First-principles data

Task: estimate the DFT-r2SCAN result for an In vacancy near the interface of Al₂O₃ on In-terminated InP(001) (0.2 Å deep in InP, measured from interface 1 (upper cation-terminated (001) face of InP against Al₂O₃), 3 O + 2 P neighbours) (remark: one site in one model; includes a wider rearrangement of the stack; not converged with the cell's size; a charge may be bound only by the small cell; the same calculation in HSE06 missed its lab check).
Answer: U_eff = E(q+1) + E(q−1) − 2E(q) at q = -2 1.38 eV

Task: estimate the DD-PBE0 on HSE06 geometries result for a pair made of Mg substituting for Ga and O substituting for P in zinc blende GaP [F4̄3m] (charge -1, spin 1/2, about Cs symmetry, nucleus: Ga with 4 P at 2.36 to 2.37 Å, 3.9 Å from the atom with the most spin) (remark: the isotropic part lacks core polarization).
Answer: isotropic hyperfine parameter a(⁶⁹Ga) 95.3 MHz and axial hyperfine coupling constant b of ⁶⁹Ga (with A∥ = a + 2b) 4.33 MHz

Q: What does r2SCAN+rVV10 on rev-vdW-DF2 geometries give for an ordered monolayer of the alkyne C14H26 (C-H* + R-C≡CH → C-CH=CHR*, R = dodecyl) on diamond(111) surface whose top C atoms each carry one H (packing density 5.21 molecules/nm², 2 per supercell) (remark: this kind of calculation missed its lab check; such changes were mostly too negative)?
A: The work function change upon coating (vacuum level shift, no band bending) is -0.37 eV.

Task: estimate the LC-ωPBE-D3(BJ)/SMD//B3LYP-D4 result for the aqueous cleavage of the Si-O bond of SiF3-OAl(OH)3⁻ (a cluster model of a silicate of Al) by HF with H3O⁺ (1 M pre-complexed etchant, +3 explicit H2O, associative route) (remark: this method missed its lab check; in ωB97M-V/SMD it lies below a neighboring minimum, so is no barrier from that side; includes the metal's uptake of water; the metal may hold too few waters; forms with a further bridge, which can be much lower, were left out).
Answer: ΔG(isolated reactants → H-transfer TS4) at 25 °C -49.4 kJ mol⁻¹

Q: What does r2SCAN+rVV10 give for the etch step *Pd + *Cl → PdCl(g) (the Pd is an adatom, and takes Cl from the terrace) on Pd(111) with a terrace Cl density of 1.0 per nm² (surface area of 1.05 nm² per cell) (remark: not checked against measurements; r2SCAN+rVV10's magnetism here may be an artefact)?
A: The reaction energy with the adsorbed products as the final state is 0.05 eV and the reaction energy, final state the adsorbed product in its most stable form found is -0.04 eV.

Q: What does r2SCAN+rVV10 give for a single Na adatom on clean MgO(100)?
A: The shortest distance to an O atom at the transition state of the lowest-barrier hop is 3.25 Å, the height above the topmost atom of the clean surface at the saddle point of the lowest-barrier hop is 2.93 Å, the QTAIM (Bader) charge at the saddle point of the lowest-barrier hop is 0.19 e and the unsigned Hirshfeld spin moment of the adatom in the transition state for the easiest hop is 0.68 μ_B.

Task: estimate the PBEsol on r2SCAN geometries result for Ta substituting for Ir in IrO₂ [P4₂/mnm] (remark: not checked against measurements).
Answer: dissolution energy of Ta with elemental bulk Ta and Ir as reference states -5.70 eV

Q: What does rev-vdW-DF2 give for the reaction Zr(N(CH3)2)3(Cp)* → Zr(cyclo[CCHCHCHCH])(N(CH3)2)3* + H* on Al-terminated D023-ZrAl3(110)?
A: The C-H separation at the saddle point for the dissociating bond is 1.31 Å, the absolute value of the transition-state imaginary frequency, frozen slab is 638 cm^-1, the net Bader charge on the adsorbate in the activated complex is -0.98 e and the zero-point energy correction to the forward activation energy is -0.21 eV.